## monoclinic Rb2(SH)Br (P21/m)
r²SCAN+rVV10 results
net magnetization: 0.0 μB per atom

## tetragonal Cu2CdSnTe4 (I-4)
DFT-r2SCAN results
net magnetization: 0.0 μB per atom

## orthorhombic ZnAlON (Pmc21)
HSE06+D3 results
net magnetization: 0.0 μB per atom

## orthorhombic Zr2Ru5Si3 (Cmc21)
DFT-r2SCAN results
net magnetization: 0.0 μB per atom

## orthorhombic sodium orthophosphate (Pmn21)
DFT-r2SCAN results
net magnetization: 0.0 μB per atom

## 2H-silver gallate
r²SCAN+U+rVV10 results
net magnetization: 0.0 μB per atom

## CeHoSi (I4/mmm)
r²SCAN+rVV10 results
remark: 4f moments left out; the magnetic order is undecided
net magnetization: 0.2 μB per atom

## orthorhombic YSc3P4 (Cmmm)
r²SCAN+rVV10 results
net magnetization: 0.0 μB per atom

## monoclinic HfNi3P2 (C2/m)
DFT-r2SCAN results
net magnetization: 0.0 μB per atom

## Ruddlesden-Popper Sr3Hf2O7 (Cmc21)
DFT-r2SCAN results
net magnetization: 0.0 μB per atom

## Sc3TaN4 (P63/mmc)
DFT-r2SCAN results
net magnetization: 0.0 μB per atom

## monoclinic AgW7Se16 (Cm)
r²SCAN+rVV10 results
remark: the magnetic order is undecided
net magnetization: 0.0 μB per atom